Computed values

Within PBE+U, Mn₁₂Gd₂As₇ in P6̄, #174 is found to have a lattice constant a of 9.906 Å and a lattice constant c of 3.658 Å.
Within SevenNet-l3i5 (machine-learned potential), AlMg₁₄Sb in P6̄m2, #187 ((101̄0) biaxial strain, ε = -1.2%) is found to have a volume of 22.3 Å³/atom.
Within r²SCAN+rVV10, Cr₂MgSe₄ in Fd3̄m, #227 (external pressure of 5 GPa) is found to have a largest spin moment on one atom of 3.108 μB.
Within optB88-vdW, Ta₂MgPbN₄ in I4̄m2, #119 is found to have a theoretical band gap of 0.00 eV.